Simulation summary

Ga6PAs5 (space group P3m1) / PBEsol+D3(BJ) / mean electron mass 0.04 electron masses